Simulation summary

Compound & Case & Functional & Remark & Result \\
\hline
bare Cu(111) & reaction [C4H10O3P]* + MoCl5 → Cl* + [C4H10O3P]MoCl4* at a full inhibitor layer of butylphosphonic acid (bound by BuPO3H2 → PC4H10O3* + ½ H2; 5.4 per nm²), less one molecule per cell,, 1.48 nm² cell, gas at 10 Pa & transition-state theory on r²SCAN+rVV10 & not checked against measurements; each molecule is taken to wait as the bound ion; from a constrained structure, not a true saddle; the adsorbed precursor is ionized, so this holds only at about one per cell; the product can fall back, so it assumes a further step that takes 1 s; the reference layer relaxed to a lower form; the top may be a constrained point on the way into the layer; with estimated vibrations & log10 of the net rate per site in s⁻¹, ignoring competing reactions (250 °C) -6.6; log10 of the net rate per site in s⁻¹, ignoring competing reactions (400 °C) -8.0; log10 of the net rate per site in s⁻¹, ignoring competing reactions (550 °C) -9.0 \\
bare ruthenium(0001) & reaction Ru(EtCp)(NC4H4) → C11H12NRu* + H* (by C-H scission; Ru(EtCp)(NC4H4) = (ethylcyclopentadienyl)(pyrrolyl)ruthenium) at a full inhibitor layer of acetic acid (bound by AcOH → C2H3O2* + ½ H2; 7.6 per nm²), less one molecule per cell,, 1.57 nm² cell, gas at 10 Pa & transition-state theory on rev-vdW-DF2//r²SCAN+rVV10 & not checked against measurements; assumes that the H is carried off; the top may be a constrained point on the way into the layer; with estimated vibrations & log10 of the net rate per site in s⁻¹, ignoring competing reactions (150 °C) -16.4; log10 of the net rate per site in s⁻¹, ignoring competing reactions (250 °C) -13.6; log10 of the net rate per site in s⁻¹, ignoring competing reactions (350 °C) -11.6 \\
amorphous Al$_2$O$_3$ surface with an OH density of 7.2 nm⁻² & reaction O-H* + WCl5 → O-WCl4* + HCl at a full inhibitor layer of acetic acid (bound by AcOH + OH* → C2H3O2* + H2O; 5.4 per nm²), 1.11 nm² cell, gas at 10 Pa & transition-state theory on r²SCAN+rVV10 & not checked against measurements; a surface atom is drawn up, over an unknown barrier; an unconfirmed saddle; one patch of a glass that a learned potential made; other bonds change too; the reference layer relaxed to a lower form; the slab has a lower form; with estimated vibrations & log10 of the net rate per site in s⁻¹, ignoring competing reactions (250 °C) -16.2; log10 of the net rate per site in s⁻¹, ignoring competing reactions (400 °C) -12.7; log10 of the net rate per site in s⁻¹, ignoring competing reactions (550 °C) -10.5 \\
amorphous Si3N4 with 4.3 NH2 and 4.3 NH per nm², carrying the product of N-H* + Ru(C6H6)(chd) → N-Ru(C6H6)(chd·H)* & reaction Ru(C6H6)(chd·H)* + H2 → RuH(C6H6)* + chd·H2, 1.16 nm² cell, gas at 10 Pa & transition-state theory on HSE06-D3(BJ)//r²SCAN+rVV10 & not checked against measurements; a lower path may exist; a spin crossing wasn't calculated; its edge-sharing tetrahedra may be unusually reactive; one patch of a glass that a learned potential made; other bonds change too; the precursor's own reaction is doubtful; the product can fall back, so it assumes a further step that takes 1 s; the slab has a lower form; with estimated vibrations & log10 of the net rate per site in s⁻¹, ignoring competing reactions (150 °C) -4.6; log10 of the net rate per site in s⁻¹, ignoring competing reactions (250 °C) -5.6; log10 of the net rate per site in s⁻¹, ignoring competing reactions (350 °C) -3.9; log10 of the net rate per site in s⁻¹, ignoring competing reactions (450 °C) -2.3 \\
amorphous Ta$_2$O$_5$ surface with an OH density of 4.7 nm⁻² & reaction aniline → NHPh* + H* (by N-H scission), 1.27 nm² cell, gas at 10 Pa & transition-state theory on HSE06-D3(BJ)//r²SCAN+rVV10 & r2SCAN+rVV10 missed its lab check on sticking probabilities; one patch of a glass that a learned potential made; the product can fall back, so it assumes a further step that takes 1 s; the slab has a lower form; with estimated vibrations & log10 of the net rate per site in s⁻¹, ignoring competing reactions (150 °C) -11.6; log10 of the net rate per site in s⁻¹, ignoring competing reactions (250 °C) -9.5; log10 of the net rate per site in s⁻¹, ignoring competing reactions (350 °C) -9.7; log10 of the net rate per site in s⁻¹, ignoring competing reactions (450 °C) -10.3 \\
amorphous TiO$_2$ surface with an OH density of 4.1 nm⁻² & reaction O-[C3H9Si]* + Hf(NMe2)4 → O-Hf(NMe2)3* + [C3H9Si]NMe2 (Hf(NMe2)4 = tetrakis(dimethylamido)hafnium) at a full inhibitor layer of (dimethylamino)trimethylsilane (bound by SiMe3(NMe2) + H* → SiC3H9* + C2H7N; 3.4 per nm²), 1.46 nm² cell, gas at 10 Pa & transition-state theory on rev-vdW-DF2//r²SCAN+rVV10 & not checked against measurements; from a constrained structure, not a true saddle; one patch of a glass that a learned potential made; with estimated vibrations & log10 of the net rate per site in s⁻¹, ignoring competing reactions (150 °C) -19.0; log10 of the net rate per site in s⁻¹, ignoring competing reactions (250 °C) -16.5; log10 of the net rate per site in s⁻¹, ignoring competing reactions (350 °C) -14.8 \\
disordered RuO2 layer on Ru(0001), with 3.8 OH per nm² (a model of ruthenium's native oxide) & reaction Ru(tmm)(CO)3 → Ru(tmm)(CO)2* + CO (Ru(tmm)(CO)3 = tricarbonyl(trimethylenemethane)ruthenium) at a full inhibitor layer of (dimethylamino)trimethylsilane (bound by SiMe3(NMe2) + H* → SiC3H9* + C2H7N; 2.5 per nm²), less one molecule per cell,, 1.57 nm² cell, gas at 10 Pa & transition-state theory on optB88-vdW//r²SCAN+rVV10 & not checked against measurements; from a constrained structure, not a true saddle; its electronic state is in doubt; one patch of a glass that a learned potential made; the true top may be higher; with estimated vibrations & log10 of the net rate per site in s⁻¹, ignoring competing reactions (150 °C) -5.9; log10 of the net rate per site in s⁻¹, ignoring competing reactions (250 °C) -5.0; log10 of the net rate per site in s⁻¹, ignoring competing reactions (350 °C) -4.4 \\
clean TiN(100) & reaction Ru(EtCp)(dmpd) → Ru(dmpd)* + EtCp* (Ru(EtCp)(dmpd) = (2,4-dimethylpentadienyl)(ethylcyclopentadienyl)ruthenium), 1.16 nm² cell, gas at 10 Pa & transition-state theory on r²SCAN+rVV10 & this method missed its lab check on sticking probabilities; a higher saddle may lie on the way; a lower path may exist; crowded by its periodic images; the product can fall back, so it assumes a further step that takes 1 s; with estimated vibrations & log10 of the net rate per site in s⁻¹, ignoring competing reactions (150 °C) -3.9; log10 of the net rate per site in s⁻¹, ignoring competing reactions (250 °C) -5.0; log10 of the net rate per site in s⁻¹, ignoring competing reactions (350 °C) -6.4; log10 of the net rate per site in s⁻¹, ignoring competing reactions (450 °C) -7.3 \\
amorphous SiO2 with 4.1 OH per nm² & reaction [C2H5O]* + MoO2Cl2 → Cl* + [C2H5O]MoO2Cl at a full inhibitor layer of ethanol (bound by EtOH + OH* → C2H5O* + H2O; 3.4 per nm²), 1.45 nm² cell, gas at 10 Pa & transition-state theory on ωB97M-V//r²SCAN+rVV10 & not checked against measurements; an unconfirmed saddle; one patch of a glass that a learned potential made; the slab has a lower form; with estimated vibrations & log10 of the net rate per site in s⁻¹, ignoring competing reactions (250 °C) -6.2; log10 of the net rate per site in s⁻¹, ignoring competing reactions (400 °C) -5.0; log10 of the net rate per site in s⁻¹, ignoring competing reactions (550 °C) -4.2 \\
Cu$_2$O(100) with bridging OH at an areal density of 5.6/nm², standing in for copper's native oxide & reaction O-H* + RuO4 → O-RuO3(OH)*, 1.43 nm² cell, gas at 10 Pa & transition-state theory on HSE06-D3(BJ)//r²SCAN+rVV10 & r2SCAN+rVV10 missed its lab check on sticking probabilities; a lower path may exist; a structure isn't fully relaxed; an electron probably moves on adsorption; its electronic state is in doubt; the path was followed in a higher electronic state; the product can fall back, so it assumes a further step that takes 1 s & log10 of the net rate per site in s⁻¹, ignoring competing reactions (150 °C) 1.2; log10 of the net rate per site in s⁻¹, ignoring competing reactions (250 °C) 0.7; log10 of the net rate per site in s⁻¹, ignoring competing reactions (350 °C) -0.4; log10 of the net rate per site in s⁻¹, ignoring competing reactions (450 °C) -2.1 \\
bare tungsten(110) & reaction [C4H9N]H* + HfCl4 → [C4H9N]HfCl3* + HCl at a full inhibitor layer of butylamine (bound by BuNH2 → C4H10N* + ½ H2; 6.1 per nm²), less one molecule per cell,, 1.48 nm² cell, gas at 10 Pa & transition-state theory on r²SCAN+rVV10 & not checked against measurements; from a constrained structure, not a true saddle; the separated products may be too high; the top may be a constrained point on the way into the layer; with estimated vibrations & log10 of the net rate per site in s⁻¹, ignoring competing reactions (150 °C) -20.2; log10 of the net rate per site in s⁻¹, ignoring competing reactions (250 °C) -16.5; log10 of the net rate per site in s⁻¹, ignoring competing reactions (350 °C) -14.0 \\
hydroxylated monoclinic ZrO2(-111), with 4.5 bridging OH per nm² & reaction O-H* + Ru(tmm)(CO)3 → O-Ru(CO)3(tmm·H)* (Ru(tmm)(CO)3 = tricarbonyl(trimethylenemethane)ruthenium) at a full inhibitor layer of butanal (bound by butanal + H* → C4H9O*; 3.0 per nm²), less one molecule per cell,, 1.33 nm² cell, gas at 10 Pa & transition-state theory on ωB97M-V//r²SCAN+rVV10 & not checked against measurements; from a constrained structure, not a true saddle; the product can fall back, so it assumes a further step that takes 1 s; the true top may be higher; with estimated vibrations & log10 of the net rate per site in s⁻¹, ignoring competing reactions (150 °C) -6.3; log10 of the net rate per site in s⁻¹, ignoring competing reactions (250 °C) -7.7; log10 of the net rate per site in s⁻¹, ignoring competing reactions (350 °C) -8.6 \\
bare molybdenum(110) & reaction [C4H9S]* + Mo(C6H6)2 → [C4H9S]Mo(C6H6)* + C6H6 at a full inhibitor layer of butanethiol (bound by BuSH → C4H9S* + ½ H2; 5.9 per nm²), less one molecule per cell,, 1.54 nm² cell, gas at 10 Pa & transition-state theory on optB88-vdW//r²SCAN+rVV10 & not checked against measurements; a structure isn't fully relaxed; from a constrained structure, not a true saddle; its electronic state is in doubt; the final products' energy is unknown; with estimated vibrations & log10 of the net rate per site in s⁻¹, ignoring competing reactions (150 °C) -53.5; log10 of the net rate per site in s⁻¹, ignoring competing reactions (250 °C) -43.5; log10 of the net rate per site in s⁻¹, ignoring competing reactions (350 °C) -36.6 \\
amorphous HfO2 with 6.7 OH per nm² & reaction [C4H10O3P]H* + MoCl5 → [C4H10O3P]MoCl4* + HCl at a full inhibitor layer of butylphosphonic acid (bound by BuPO3H2 + OH* → PC4H10O3* + H2O; 3.3 per nm²), 1.19 nm² cell, gas at 10 Pa & transition-state theory on optB88-vdW//r²SCAN+rVV10 & not checked against measurements; an unconfirmed saddle; one patch of a glass that a learned potential made; the separated products may be too high; with estimated vibrations & log10 of the net rate per site in s⁻¹, ignoring competing reactions (250 °C) -1.9; log10 of the net rate per site in s⁻¹, ignoring competing reactions (400 °C) -1.4; log10 of the net rate per site in s⁻¹, ignoring competing reactions (550 °C) -1.2 \\
model native oxide of W: a-WO$_3$, 4.1 OH nm⁻² & reaction O-H* + Ru(EtCp)2 → O-Ru(EtCp)* + EtCpH (Ru(EtCp)2 = bis(ethylcyclopentadienyl)ruthenium) at a full inhibitor layer of butylphosphonic acid (bound by BuPO3H2 + OH* → PC4H10O3* + H2O; 1.4 per nm²), less one molecule per cell,, 1.46 nm² cell, gas at 10 Pa & transition-state theory on HSE06-D3(BJ)//r²SCAN+rVV10 & not checked against measurements; from a constrained structure, not a true saddle; one patch of a glass that a learned potential made; the separated products may be too high; with estimated vibrations & log10 of the net rate per site in s⁻¹, ignoring competing reactions (150 °C) -7.2; log10 of the net rate per site in s⁻¹, ignoring competing reactions (250 °C) -3.2; log10 of the net rate per site in s⁻¹, ignoring competing reactions (350 °C) -2.5 \\
bare C54-TiSi2(001) & reaction MoCp2H2 → C10H11Mo* + H* (by C-H scission, with further changes of bonds; MoCp2H2 = bis(cyclopentadienyl)dihydridomolybdenum), 1.57 nm² cell, gas at 10 Pa & transition-state theory on rev-vdW-DF2//r²SCAN+rVV10 & this method missed its lab check on sticking probabilities; a higher saddle may lie on the way; assumes that the H is carried off; other bonds change too; the adsorbed molecule has a nearly broken bond; the slab has a lower form; with estimated vibrations & log10 of the net rate per site in s⁻¹, ignoring competing reactions (150 °C) 4.2; log10 of the net rate per site in s⁻¹, ignoring competing reactions (250 °C) 4.2; log10 of the net rate per site in s⁻¹, ignoring competing reactions (350 °C) 4.1; log10 of the net rate per site in s⁻¹, ignoring competing reactions (450 °C) 4.1 \\
fully H-covered 4H-SiC(0001) with one adatom on each top Si site & reaction Si-H* + HfCl4 → Si-Cl* + HfHCl3, 0.98 nm² cell, gas at 10 Pa & transition-state theory on rev-vdW-DF2//r²SCAN+rVV10 & this method missed its lab check on sticking probabilities; on the hexagonally stacked one of this polytype's two terraces; other bonds change too & log10 of the net rate per site in s⁻¹, ignoring competing reactions (150 °C) -16.4; log10 of the net rate per site in s⁻¹, ignoring competing reactions (250 °C) -13.4; log10 of the net rate per site in s⁻¹, ignoring competing reactions (350 °C) -11.3; log10 of the net rate per site in s⁻¹, ignoring competing reactions (450 °C) -9.7 \\
AlN(0001), with NH2 on three in four of the top Al atoms and NH3 on the rest & reaction Ru(tmm)(CO)3 → Ru(tmm)(CO)2* + CO (Ru(tmm)(CO)3 = tricarbonyl(trimethylenemethane)ruthenium), 1.00 nm² cell, gas at 10 Pa & transition-state theory on HSE06-D3(BJ)//r²SCAN+rVV10 & r2SCAN+rVV10 missed its lab check on sticking probabilities; the polar slab has an unscreened field; the saddle may be that of another motion & log10 of the net rate per site in s⁻¹, ignoring competing reactions (150 °C) -16.8; log10 of the net rate per site in s⁻¹, ignoring competing reactions (250 °C) -13.6; log10 of the net rate per site in s⁻¹, ignoring competing reactions (350 °C) -11.3; log10 of the net rate per site in s⁻¹, ignoring competing reactions (450 °C) -9.7 \\
bare platinum(111) & reaction [C4H9S]* + Ru(tmm)(CO)3 → [C4H9S]Ru(tmm)(CO)2* + CO (Ru(tmm)(CO)3 = tricarbonyl(trimethylenemethane)ruthenium) at a full inhibitor layer of butanethiol (bound by BuSH → C4H9S* + ½ H2; 5.4 per nm²), 1.67 nm² cell, gas at 10 Pa & transition-state theory on optB88-vdW//r²SCAN+rVV10 & not checked against measurements; from a constrained structure, not a true saddle; the final products' energy is unknown; with estimated vibrations & log10 of the net rate per site in s⁻¹, ignoring competing reactions (150 °C) -57.8; log10 of the net rate per site in s⁻¹, ignoring competing reactions (250 °C) -47.2; log10 of the net rate per site in s⁻¹, ignoring competing reactions (350 °C) -39.9 \\